Simulation summary

reactant complex (RC) of the oxidative addition RhCl(PF3)(g) + H2O(g) → RhH(OH)Cl(PF3)(g), S = 1 by ωB97X-D3(BJ) → r_O–H (bond cleaved in the reaction) 0.98 angstrom, Mayer bond order of the O–H bond broken in the reaction 0.94, r(Rh–O) for the bond made in the reaction 2.45 angstrom, Mayer bond order (MBO) of the Rh–O bond created during the reaction 0.22, r(Rh–H) for the bond made in the reaction 2.61 angstrom, Mayer bond order (MBO) of the Rh–H bond created during the reaction 0.00
reactant complex of the gas-phase oxidative addition Rh(MeCp) + H2O → RhH(MeCp)(OH), S = 1 by ωB97X-D3(BJ) → r_O–H (bond cleaved in the reaction) 0.97 angstrom, Mayer bond order of the O–H bond broken in the reaction 0.97, r(Rh–O) for the bond made in the reaction 2.28 angstrom, Mayer bond order (MBO) of the Rh–O bond created during the reaction 0.23, r(Rh–H) for the bond made in the reaction 2.70 angstrom, Mayer bond order (MBO) of the Rh–H bond created during the reaction 0.00